Calculated properties

PBE0-D3(BJ)//ωB97X-D3(BJ) run on gas-phase reaction RhCl3 + HBr → RhBrCl2 + HCl (remark: the same calculation in ωB97M-V missed its lab check on transition metals' reaction enthalpies; a ground state's spin is unsure) finished: 298 K reaction enthalpy = -25.9 kJ/mol
r2SCAN-D4//ωB97X-D3(BJ) run on the gas-phase protolysis Pt(CH3)2(cod) + CH3CH2OH → Pt(CH3CH2O)(CH3)(cod) + CH4, cod: 1,5-cyclooctadiene (remark: the same calculation in ωB97M-V missed its lab check on transition metals' reaction enthalpies) finished: 298 K reaction enthalpy = -41.8 kJ/mol
PBE0-D3(BJ)//ωB97X-D3(BJ) run on gas-phase abstraction Ni(EtCp)2 + CH3 → Ni(cyclo[C(CH2CH2)CHCHCHCH])(EtCp) + CH4 (remark: the same calculation in ωB97M-V missed its lab check on transition metals' reaction enthalpies) finished: 298 K reaction enthalpy = -20.2 kJ/mol
PBE0-D3(BJ)//ωB97X-D3(BJ) run on the gas-phase ligand exchange SiH(OCH3)3 + BH3 → SiH2(OCH3)2 + BH2OCH3 (remark: not checked against measurements) finished: 298 K reaction enthalpy = -42.1 kJ/mol
PW6B95-D3(BJ)//ωB97X-D3(BJ) run on gas-phase formation of HfH4 and BH2Cl from HfH3Cl and BH3 via ligand exchange (remark: not checked against measurements) finished: 298 K reaction enthalpy = 123.9 kJ/mol
PW6B95-D3(BJ)//ωB97X-D3(BJ) run on the gas-phase reaction RuCp2 + Si(NH2)(OSiH3)3 → Ru(NH2)Cp + Si(OSiH3)3(cyclo[CHCHCHCHCH]), second reactant: a molecular model of an amino group on oxide; surface modeled: silicon oxynitride (remark: not checked against measurements) finished: 298 K reaction enthalpy = 337.2 kJ/mol
ωB97M-V//ωB97X-D3(BJ) run on gas-phase reaction Ru(C2H5)Cp(CO) + Si(NH2)(OSiH3)3 → RuH(NHSi(OSiH3)3)(C2H5)Cp(CO), second reactant: a molecular model of an amino group on oxide; surface modeled: silicon oxynitride (remark: not checked against measurements; a species has a lower, rearranged form) finished: 298 K reaction enthalpy = 41.7 kJ/mol, Gibbs free energy change for the reaction at 100 °C and 1 bar = 121.2 kJ/mol, Gibbs free energy change for the reaction at 200 °C and 1 bar = 143.0 kJ/mol, Gibbs free energy change for the reaction at 300 °C and 1 bar = 164.7 kJ/mol, Gibbs free energy change for the reaction at 400 °C and 1 bar = 186.3 kJ/mol
PBE0-D3(BJ)//ωB97X-D3(BJ) run on gas-phase reaction SiH3N(CH3)2 + PH3 → PH2SiH3 + HN(CH3)2 finished: 298 K reaction enthalpy = 21.6 kJ/mol
PBE0-D3(BJ)//ωB97X-D3(BJ) run on gas-phase formation of GaH2(C2H5) and SiH3CH2CH3 from GaH(C2H5)2 and SiH4 via ligand exchange (remark: not checked against measurements) finished: 298 K reaction enthalpy = -12.8 kJ/mol
PW6B95-D3(BJ)//ωB97X-D3(BJ) run on the gas-phase protolysis Ga(CH3)2Cl + HCl → Ga(CH3)Cl2 + CH4 finished: 298 K reaction enthalpy = -129.1 kJ/mol
r2SCAN-D4//ωB97X-D3(BJ) run on gas-phase reaction B(CH3)(OH)2 + H2O → B(OH)3 + CH4 finished: 298 K reaction enthalpy = -123.6 kJ/mol
r2SCAN-D4//ωB97X-D3(BJ) run on gas-phase ligand exchange Ni(acac)2 + SiCl4 → Ni(acac)Cl + SiCl3OC(CH3)(CHC(CH3)(O)), acac: acetylacetonate (remark: not checked against measurements; a ground state's spin is unsure) finished: 298 K reaction enthalpy = 51.7 kJ/mol
PW6B95-D3(BJ)//ωB97X-D3(BJ) run on gas-phase reaction AlH(CH3O)(CH3) + CH3OH → AlH(CH3O)2 + CH4 finished: 298 K reaction enthalpy = -138.0 kJ/mol
r2SCAN-D4//ωB97X-D3(BJ) run on gas-phase formation of SnHCl and GeH3Cl from SnCl2 and GeH4 via ligand exchange (remark: not checked against measurements) finished: 298 K reaction enthalpy = 89.2 kJ/mol
PW6B95-D3(BJ)//ωB97X-D3(BJ) run on gas-phase protolysis PtH2(CH3)Cp + H2 → PtH3Cp + CH4 (remark: the same calculation in ωB97M-V missed its lab check on transition metals' reaction enthalpies) finished: 298 K reaction enthalpy = -84.0 kJ/mol
r2SCAN-D4//ωB97X-D3(BJ) run on gas-phase protolysis ScCp2Cl + CH3OH → Sc(CH3O)Cp2 + HCl (remark: the same calculation in ωB97M-V missed its lab check on transition metals' reaction enthalpies) finished: 298 K reaction enthalpy = 47.8 kJ/mol
r2SCAN-D4//ωB97X-D3(BJ) run on gas-phase protolysis MoHCp(CO)3 + HCl → MoHCl(CO)3 + CpH (remark: the same calculation in ωB97M-V missed its lab check on transition metals' reaction enthalpies) finished: 298 K reaction enthalpy = 119.9 kJ/mol
r2SCAN-D4//ωB97X-D3(BJ) run on gas-phase protolysis Mo(CH2CHCH2)Cp(CO)2 + HBr → MoCpBr(CO)2 + CH3CHCH2 (remark: the same calculation in ωB97M-V missed its lab check on transition metals' reaction enthalpies) finished: 298 K reaction enthalpy = 6.0 kJ/mol
CCSD(T)//ωB97X-D3(BJ) run on the gas-phase silylation WO2Cl2 + SiHCl3 → WO2(SiCl3)Cl + HCl (remark: not checked against measurements) finished: 298 K reaction enthalpy = 120.2 kJ/mol
PW6B95-D3(BJ)//ωB97X-D3(BJ) run on gas-phase reaction GeCl4 + (CH3)2NNH2 → GeCl3NHN(CH3)2 + HCl finished: 298 K reaction enthalpy = 33.5 kJ/mol
PW6B95-D3(BJ)//ωB97X-D3(BJ) run on gas-phase insertion TiCpCl3 + SiF2 → Ti(SiClF2)CpCl2 (remark: the same calculation in ωB97M-V missed its lab check on transition metals' reaction enthalpies) finished: 298 K reaction enthalpy = -107.5 kJ/mol
PBE0-D3(BJ)//ωB97X-D3(BJ) run on the gas-phase ligand exchange ScCl3 + GeH4 → ScHCl2 + GeH3Cl (remark: not checked against measurements) finished: 298 K reaction enthalpy = 155.7 kJ/mol
r2SCAN-D4//ωB97X-D3(BJ) run on gas-phase formation of Sc(CH3)Cl2 and Ga(CH3)2Cl from ScCl3 and Ga(CH3)3 via ligand exchange (remark: not checked against measurements) finished: 298 K reaction enthalpy = 67.8 kJ/mol
PW6B95-D3(BJ)//ωB97X-D3(BJ) run on silylation channel of the gas-phase Mo(CH2CHCH2)4 + Si2H6 reaction leading to Mo(CH2CHCH2)3(SiH3) + SiH3CH2CHCH2 (remark: not checked against measurements) finished: 298 K reaction enthalpy = 11.8 kJ/mol